Calculated properties

| formula | symmetry | case | functional | result |
|---|---|---|---|---|
| LaCa2Na4N2 | P-3m1 | spin-orbit: if heavy | DFT (r2SCAN) | phonon-limited resistivity at 300 K along the best direction 4.80 μΩ cm; ratio of the highest to the lowest resistivity by direction 170.41; phonon-limited resistivity at 77 K by Ziman's formula in r2SCAN, with any correction for spin-orbit coupling 1.19 μΩ cm; rise of the phonon-limited resistivity with temperature at 300 K in r2SCAN, with any correction for spin-orbit coupling 0.364 % per K; Drude lifetime of the electrons at 300 K in r2SCAN, with any correction for spin-orbit coupling 41.9 fs; plasma energy in r2SCAN, with any correction for spin-orbit coupling 4.03 eV |
| Pt10CsAs3 | Amm2 | - | DFT (r2SCAN) | phonon-limited resistivity at 300 K along the best direction 30.18 μΩ cm; ratio of the highest to the lowest resistivity by direction 22.57; phonon-limited resistivity at 77 K by Ziman's formula in r2SCAN 9.94 μΩ cm; rise of the phonon-limited resistivity with temperature at 300 K in r2SCAN 0.343 % per K; Drude lifetime of the electrons at 300 K in r2SCAN 9.8 fs; plasma energy in r2SCAN 3.30 eV |
| Co2Fe | I4/mmm | - | DFT-PBEsol | phonon-limited resistivity at 300 K along the best direction 2.53 μΩ cm; mean spin polarisation of a current that phonons alone scatter 91 %; size of the mean spin polarisation of a current that phonons alone scatter 91 %; largest spin polarisation along any direction of a current that phonons alone scatter 93 % |
| hafnium indium carbide MAX phase | P63/mmc | - | DFT (r2SCAN) | phonon-limited resistivity at 300 K along the best direction 9.15 μΩ cm; ratio of the highest to the lowest resistivity by direction 4.99; phonon-limited resistivity at 77 K by Ziman's formula in r2SCAN 1.91 μΩ cm; rise of the phonon-limited resistivity with temperature at 300 K in r2SCAN 0.385 % per K; Drude lifetime of the electrons at 300 K in r2SCAN 22.3 fs; plasma energy in r2SCAN 4.19 eV |